Calculated properties

bare (111)-oriented platinum surface, surface Pt atom (bonded to 9 Pt, and to As of the adsorbate; 0.1 Å above the adsorbate-free surface's top heavy atom) beside intact adsorbed AsH3, θ = 0.94 nm⁻² | r²SCAN on r²SCAN+rVV10 geometries (remark: at best metastable, as a reacted form is lower) | atoms-in-molecules (AIM) charge on Pt in the ground state: -0.15 e | final-state partial charge on Pt from Bader analysis, including the charge of the core hole: -0.08 e
an extra Pt atom in amorphous WSi2, relaxed from the largest voids, mean over sites | r2SCAN meta-GGA (remark: a learned potential made the glass) | net atomic charge of Pt from Bader analysis, saddle point of the easiest hop: -1.49 e | Bader volume of Pt at the transition state of the easiest hop: 20.7 Å³ | local moment on the Pt atom at the top of the lowest migration barrier: 0 μB | shortest interatomic distance to Pt at the saddle point of the minimum-barrier jump: 2.34 Å
an extra Pt atom in amorphous Ni50Zr50, relaxed from the largest voids, mean over sites | r2SCAN meta-GGA (remark: a learned potential made the glass) | net atomic charge of Pt from Bader analysis, saddle point of the easiest hop: -1.76 e | Bader volume of Pt at the transition state of the easiest hop: 24.5 Å³ | local moment on the Pt atom at the top of the lowest migration barrier: 0 μB | shortest interatomic distance to Pt at the saddle point of the minimum-barrier jump: 2.52 Å
AuAl2 (space group Fm-3m, #225), platinum diffusing by the vacancy mechanism, starting from an Pt_Al–V_Al pair, whose minimum-energy arrangement puts Pt on the Au sublattice | r2SCAN meta-GGA | net Bader charge of the Pt atom in the transition state: -1.48 e | magnetic moment of Pt at the transition state: 0 μB | V_rel (saddle point): 4.6 Å³ | d_min(Pt-Al) at the TS: 2.49 Å | d_min(Pt-Au) at the TS: 2.67 Å